When N incorporated on the O sublattice (N<sub>O</sub>) in K<sub>3</sub>NaTh<sub>2</sub>O<sub>6</sub> (C2/c) (Wyckoff position 8f (0.15, 0.27, 0.65), at the chemical potential limit most favorable to the defect) is calculated with r²SCAN with HSE06 band edges, the defect formation energy with E<sub>F</sub> halfway between the VBM and CBM is 2.03 eV.
When O vacancy in Ba3SrTi4O12 (I4mm) (site 8c at 0.25 0.25 0.48) is calculated with r²SCAN with HSE06 band edges (remark: further charges may be stable; By its imaginary polar vibration the perfect crystal would distort at 0 K, and these numbers are for the undistorted form), the number of singly occupied orbitals in the +2 charge state is 0.00 and the number of singly occupied orbitals in the +1 charge state is 1.
We ran r²SCAN+rVV10 with HSE06 band edges on Rh vacancy in RhTe6I3 (R-3c) (in equilibrium with the phases into which the crystal would decompose) (remark: further charges may be stable) and found that its defect formation energy ΔH<sub>D</sub>,q (q = +3, E<sub>F</sub> = E<sub>V</sub>) is 1.06 eV, its defect formation energy ΔH<sub>D</sub>,q (q = +2, E<sub>F</sub> = E<sub>V</sub>) is 1.33 eV, its defect formation energy ΔH<sub>D</sub>,q (q = +1, E<sub>F</sub> = E<sub>V</sub>) is 0.68 eV and its defect formation energy ΔH<sub>D</sub>,q (q = -1, E<sub>F</sub> = E<sub>V</sub>) is 2.29 eV.
When a neutral Te vacancy in rock-salt PbTe (Fm-3m) (Te-rich) is calculated with r²SCAN+rVV10, the change in total magnetization is 0.0 Bohr magnetons.
When the Bi–Pt complex (Bi<sub>Si</sub>–Pt<sub>Si</sub>) in diamond cubic silicon is calculated with DFT (r2SCAN), the (1+/0) thermodynamic transition level above the valence band edge is 0.30 eV.
We ran r²SCAN with HSE06 band edges on Sm incorporated on the Hf sublattice (Sm<sub>Hf</sub>) in Hf<sub>3</sub>SiO<sub>8</sub> (I-42m) (on the 2a site, fractional coordinates 0, 0, 0) (remark: 4f levels left out) and found that its (0/1-) thermodynamic transition level above the valence band edge is 0.96 eV and its (0/1-) thermodynamic transition level below the conduction band edge is 5.36 eV.
We ran r²SCAN with HSE06 band edges on a vacant Y site (Va<sub>Y</sub>) in Y<sub>4</sub>N<sub>2</sub>S<sub>3</sub> (Pnnm) (at (0.28, 0.16, 0), Wyckoff 4g, synthesis conditions most conducive to this defect) and found that its defect formation energy ΔH<sub>D</sub>,q (q = +1, E<sub>F</sub> = E<sub>V</sub>) is 2.87 eV, its defect formation energy ΔH<sub>D</sub>,q (q = 0, E<sub>F</sub> = E<sub>V</sub>) is 4.67 eV, its defect formation energy ΔH<sub>D</sub>,q (q = -1, E<sub>F</sub> = E<sub>V</sub>) is 5.69 eV, its defect formation energy ΔH<sub>D</sub>,q (q = -2, E<sub>F</sub> = E<sub>V</sub>) is 7.96 eV and its defect formation energy ΔH<sub>D</sub>,q (q = -3, E<sub>F</sub> = E<sub>V</sub>) is 9.16 eV.
We ran DFT (r2SCAN) on a random solid solution of HfCo<sub>0.767</sub>Rh<sub>0.233</sub> (Pm-3m) and found that its formation energy per atom is -0.5 eV atom⁻¹.
We ran r²SCAN with HSE06 band edges on In vacancy in In2S3 (I41/amd) (site 8e at 0 0.25 0.2) and found that its (3+/1+) thermodynamic transition level above the valence band edge is 0.81 eV, its (3+/1+) thermodynamic transition level below the conduction band edge is 1.06 eV, its (1+/3-) thermodynamic transition level above the valence band edge is 1.15 eV and its (1+/3-) thermodynamic transition level below the conduction band edge is 0.71 eV.
When La on Sr's site in Sr2ZnS3 (Pnma) (site 4c at 0.08 0.25 0.21, in the growth that favours it most) is calculated with r²SCAN with HSE06 band edges (remark: further charges may be stable), the defect formation energy with E<sub>F</sub> halfway between the VBM and CBM is -0.48 eV.
We ran DFT (r2SCAN) on the (100) face of La<sub>2</sub>InSi<sub>2</sub> (Pbam) (a half layer of La termination above Si) and found that its vacuum work function is 2.6 eV.
We ran DFT (r2SCAN) on Ti on Si's site next to interstitial C in 4H-SiC (P63mc) and found that its (2+/0) thermodynamic transition level above the valence band edge is 0.68 eV, its (0/1-) thermodynamic transition level above the valence band edge is 1.83 eV and its (1-/2-) thermodynamic transition level above the valence band edge is 2.33 eV.
We ran r²SCAN with HSE06 band edges on O vacancy in brownmillerite Sr2In2O5 (Ima2) (site 8c at 0.02 0.74 0.24, in the growth that favours it most) and found that its defect formation energy with E<sub>F</sub> halfway between the VBM and CBM is -0.20 eV.
We ran r²SCAN with HSE06 band edges on a Sb self-interstitial (Sb<sub>i</sub>) in Li<sub>3</sub>HoSb<sub>2</sub> (P-3m1) (in the growth environment that most promotes this defect) (remark: further charges may be stable) and found that its defect formation energy ΔH<sub>D</sub>,q (q = 0, E<sub>F</sub> = E<sub>V</sub>) is 3.48 eV and its defect formation energy ΔH<sub>D</sub>,q (q = -1, E<sub>F</sub> = E<sub>V</sub>) is 3.49 eV.
When a random solid solution of Y<sub>0.625</sub>Gd<sub>0.375</sub>TaO<sub>4</sub> (C2/c) is calculated with hybrid DFT (HSE06), the calculated electronic band gap is 5.7 eV.
We ran DFT (r2SCAN) on the (110) face of CdPd<sub>3</sub>O<sub>4</sub> (Pm-3n) (a half layer of CdO<sub>2</sub> termination above Pd) and found that its vertical relaxation of surface cadmium (negative towards the centre of the slab) is -0.22 Å and its vertical relaxation of surface oxygen (negative towards the centre of the slab) is -0.12 Å.